## BaCoSi2 in R-3m
r2SCAN meta-GGA results
mean Bader atomic volume of barium: 27.4 Å³
mean Bader atomic volume of cobalt: 16.5 Å³
mean Bader atomic volume of silicon: 18.5 Å³

## CaYSn6 in P4/mmm
r2SCAN meta-GGA results
mean Bader atomic volume of calcium: 14.3 Å³
mean Bader atomic volume of yttrium: 17.3 Å³
mean Bader atomic volume of tin: 29.7 Å³

## RbAgPbCl4 in P21/m
r2SCAN+rVV10 results
mean Bader atomic volume of rubidium: 28.7 Å³
mean Bader atomic volume of silver: 20.1 Å³
mean Bader atomic volume of lead: 23.6 Å³
mean Bader atomic volume of chlorine: 31.1 Å³

## Y6InGe2Se3 in C2/m
r2SCAN+rVV10 results
mean Bader atomic volume of yttrium: 16.5 Å³
mean Bader atomic volume of indium: 37.4 Å³
mean Bader atomic volume of germanium: 34.8 Å³
mean Bader atomic volume of selenium: 32.6 Å³

## TlMn(SeO4)2 in C2/m
r2SCAN meta-GGA results
mean Bader atomic volume of thallium: 31.0 Å³
mean Bader atomic volume of manganese: 7.7 Å³
mean Bader atomic volume of selenium: 8.6 Å³
mean Bader atomic volume of oxygen: 15.9 Å³

## Ti2Pd8As in Immm
r2SCAN meta-GGA results
mean Bader atomic volume of titanium: 9.7 Å³
mean Bader atomic volume of palladium: 17.0 Å³
mean Bader atomic volume of arsenic: 13.7 Å³

## CrTaS4 in P2/m
r2SCAN+rVV10 results
mean Bader atomic volume of chromium: 9.3 Å³
mean Bader atomic volume of tantalum: 11.6 Å³
mean Bader atomic volume of sulfur: 24.6 Å³

## erbium sesquisulfide in Pnma
r2SCAN meta-GGA results
mean Bader atomic volume of erbium: 14.5 Å³
mean Bader atomic volume of sulfur: 25.1 Å³

## Ta3V2Ru in P4/mmm
r2SCAN meta-GGA results
mean Bader atomic volume of tantalum: 16.9 Å³
mean Bader atomic volume of vanadium: 12.2 Å³
mean Bader atomic volume of ruthenium: 18.6 Å³

## K3La2AcTe6 in C2/m
r2SCAN+rVV10 results
mean Bader atomic volume of potassium: 22.7 Å³
mean Bader atomic volume of lanthanum: 24.0 Å³
mean Bader atomic volume of actinium: 27.5 Å³
mean Bader atomic volume of tellurium: 54.4 Å³

## Rb2PbCdF6 in Fm-3m
r2SCAN meta-GGA results
mean Bader atomic volume of rubidium: 28.3 Å³
mean Bader atomic volume of lead: 20.5 Å³
mean Bader atomic volume of cadmium: 13.9 Å³
mean Bader atomic volume of fluorine: 17.3 Å³

## LaPdGe in P-6m2
r2SCAN meta-GGA results
mean Bader atomic volume of lanthanum: 21.7 Å³
mean Bader atomic volume of palladium: 23.4 Å³
mean Bader atomic volume of germanium: 22.7 Å³